* Ru2AlSi (No. 225): r²SCAN cell length a 5.869 angstrom, ρ 8.451 g/cm³, mean nearest-neighbour distance 2.541 angstrom, d_min(Ru–first shell) 2.541 angstrom, distance from Ru to its farthest first-shell neighbor 2.541 angstrom
* Bi4SOSe2Cl4 (No. 8), uniaxially strained by +1.5% along [001]: r2SCAN+D3(BJ) cell length a 22.88 angstrom, lattice constant b 3.938 angstrom, lattice constant c 7.644 angstrom, ρ 6.005 g/cm³, mean nearest-neighbour distance 2.609 angstrom, d_min(Bi–first shell) 2.189 angstrom
* Cd2MgHg2ZnS6 (No. 8), (001) plane strained biaxially by -1%: r²SCAN cell length a 14.98 angstrom, lattice constant b 4.038 angstrom, lattice constant c 9.812 angstrom, ρ 5.264 g/cm³, mean nearest-neighbour distance 2.448 angstrom, d_min(Hg–first shell) 2.523 angstrom
* BaMgIn2Ge (Imm2): GGA-PBEsol cell length a 4.726 angstrom, lattice constant b 4.739 angstrom, lattice constant c 11.93 angstrom, ρ 5.767 g/cm³, mean nearest-neighbour distance 2.938 angstrom
* GeCu2O4 (No. 70), (110) plane strained biaxially by +1%: HSE cell length a 5.568 angstrom, lattice constant c 10.02 angstrom, ρ 5.643 g/cm³, mean nearest-neighbour distance 1.815 angstrom, d_min(Cu–first shell) 1.931 angstrom, distance from Cu to its farthest first-shell neighbor 1.951 angstrom
* Mg4ZnSe5 (No. 160): r²SCAN cell length a 4.162 angstrom, lattice constant c 51.11 angstrom, ρ 3.622 g/cm³, mean nearest-neighbour distance 2.535 angstrom, d_min(Mg–first shell) 2.554 angstrom, distance from Mg to its farthest first-shell neighbor 2.579 angstrom
* Ni2Si (P4/nmm): r²SCAN cell length a 3.404 angstrom, lattice constant c 5.817 angstrom, ρ 7.165 g/cm³, mean nearest-neighbour distance 2.233 angstrom [expt.: Ni2Si (orthorhombic, Pnma): density 7.23 g/cm³]
* GaBAs2 (No. 156), (0001) plane strained biaxially by -1.2%: r²SCAN cell length a 3.632 angstrom, lattice constant c 6.200 angstrom, ρ 5.401 g/cm³, mean nearest-neighbour distance 2.175 angstrom, d_min(B–first shell) 2.085 angstrom, distance from B to its farthest first-shell neighbor 2.198 angstrom